Computed values

compound & space group & method & remark & E$_{form}$ [eV atom⁻¹] & observed \\
\hline
LiAgCu16 & C2/m & hybrid DFT (HSE06) & - & 0.0 & - \\
ScIn$_{3}$S$_{6}$ & P2$_{1}$/m & DFT (LDA) & doubtful: it includes the strain energy of another functional's geometry & -1.0 & - \\
CoPtNi$_{3}$Al$_{3}$ & P4mm & DFT (LDA) & doubtful: it includes the strain energy of another functional's geometry & -0.5 & - \\
W$_{3}$SiO$_{8}$ & Immm & DFT (r2SCAN) & - & -2.2 & - \\
Sc8Si4TeSe3 & R-3m & PET-OMat-S (machine-learned potential) & - & -1.1 & - \\
La$_{4}$Ag$_{3}$Sn & I4/mmm & PET-OMat-S (machine-learned potential) & - & -0.4 & - \\
In$_{3}$Ga$_{2}$AsNSb$_{3}$ & P1 & PBEsol+D3(BJ) & doubtful: it includes the strain energy of another functional's geometry & -0.1 & - \\
TiPd$_{7}$ & I4/mmm & PET-OMAD-S (machine-learned potential) & - & -0.4 & - \\
CsRbH2Br2Cl2 & C2 & RPA@r²SCAN & - & -1.3 & - \\
La$_{4}$CoPd$_{3}$Ge$_{4}$N$_{4}$ & I$\bar{4}$2m & DFT (r2SCAN) & - & -1.0 & - \\
Ti$_{5}$Si & Cmmm & DFT (LDA) & doubtful: it includes the strain energy of another functional's geometry & -0.3 & - \\
AuCu3In & Imma & hybrid DFT (HSE06) & doubtful: it includes the strain energy of another functional's geometry & -0.1 & - \\
lacunar spinel V4GeSe8 & F-43m & DFT (r2SCAN) & doubtful: it includes the strain energy of another functional's geometry & -0.8 & - \\
Mg$_{2}$Cd$_{2}$ZnTe$_{5}$ & I$\bar{4}$m2 & r²SCAN+D3(BJ) & - & -0.7 & - \\
Na$_{2}$Pb$_{2}$S$_{3}$ & C2/m & DFT-PBEsol & - & -0.7 & - \\
Co$_{11}$Pb$_{5}$ & Pm$\bar{3}$m & SevenNet-0 (machine-learned potential) & - & 0.5 & - \\
Li$_{9}$SbAs$_{2}$ & Immm & MACE-MPA-0 (machine-learned potential) & - & -0.7 & - \\
wurtzite CdO & - & DFT (r2SCAN) & doubtful: it includes the strain energy of another functional's geometry & -1.2 & CdO (monteponite, Fm-3m): formation enthalpy -61.7 kcal/mol (298 K) \\
Ni$_{2}$CuAl$_{3}$ & P4/mmm & DFT (LDA) & doubtful: it includes the strain energy of another functional's geometry & -0.5 & - \\
La$_{4}$Rh$_{4}$InGa & C2/m & DFT (r2SCAN) & - & -0.8 & - \\
BaScSi & P4/nmm & DFT-PBEsol & - & -0.5 & - \\
CsLi2Sb & Pmmn & r²SCAN-L & doubtful: it includes the strain energy of another functional's geometry & -0.7 & - \\
PtNiSi2 & P21/m & LAK & doubtful: it includes the strain energy of another functional's geometry & -0.5 & - \\
Mg3Gd & Fm-3m & hybrid DFT (HSE06) & not the ground state; doubtful: it includes the strain energy of another functional's geometry & -0.1 & - \\
Zr$_{4}$Mo$_{3}$WSi$_{4}$ & C2/m & DFT (r2SCAN) & - & -0.7 & - \\
Zr2Ir & I4/mcm & DFT-PBEsol & - & -0.7 & - \\
Hf$_{2}$Zr$_{3}$Se$_{7}$Te$_{3}$ & Cm & DFT (r2SCAN) & doubtful: it includes the strain energy of another functional's geometry & -1.4 & - \\
AuZn2Ga & P4/mmm & hybrid DFT (HSE06) & doubtful: it includes the strain energy of another functional's geometry & -0.1 & - \\
ZnSnO3 & Pnc2 & DFT (r2SCAN) & - & -1.7 & - \\
SrYAuSe$_{2}$S & Pm & DFT-PBEsol & - & -1.5 & - \\
La8N2P4BiSb & Amm2 & DFT-PBEsol & - & -1.4 & - \\
Pb$_{4}$Sn$_{4}$S$_{2}$TeSe$_{5}$ & Pm & DFT (r2SCAN) & - & -0.5 & - \\